When RuCoNi<sub>2</sub> [R-3m] is calculated with DFT-HSE06, the calculated E<sub>gap</sub> is 0.00 eV.

When an Au<sub>Pd</sub> center in ScPdNi<sub>2</sub> [P4/mmm] (substitution level 1/8) is calculated with DFT-PBEsol, the a is 3.790 Å, the c-axis lattice parameter is 3.716 Å, the mean dopant–neighbour distance over the 12 closest atoms is 2.681 Å and the volume change per atom is 0.497 %.

We ran DFT-HSE06 on a Cu<sub>Pd</sub> center (site 2 of 3) in Y<sub>2</sub>Pd<sub>4</sub>GaSn<sub>3</sub> [C222] (substitution level 1/12) and found that its N(E) within ~0.4 eV of E<sub>F</sub> is 0.390 states/eV per atom.

When a neutral Vac<sub>Ru</sub> center (next to 6 Ru, 2 Sb and 6 Ti) in Ti<sub>5</sub>Ru<sub>6</sub>Sb [Immm] (24-atom supercell, referenced to the pure elements) is calculated with DFT-PBEsol, the defect formation energy is 1.48 eV.

We ran DFT-PBEsol on a W<sub>Ta</sub> center in TaZn<sub>3</sub> [P4/mmm] (substitution level 1/8) and found that its a is 2.829 Å, its c-axis lattice parameter is 7.238 Å, its mean dopant–neighbour distance over the 12 closest atoms is 2.776 Å and its volume change per atom is -0.423 %.

When Sc<sub>3</sub>Cu<sub>4</sub>Si<sub>4</sub> [C2/m] is calculated with HSEsol, the N(E) within ~0.4 eV of E<sub>F</sub> is 0.177 states/eV per atom.

When InGa<sub>3</sub>P<sub>3</sub>Sb [P3m1] is calculated with DFT-PBEsol, the lowest zone-center optical phonon frequency (negative if imaginary) is 40.65 cm⁻¹.

When a sheet of LaBr2 [R3m] (4 layers) is calculated with BEEF-vdW, the electron work function is 4.30 eV.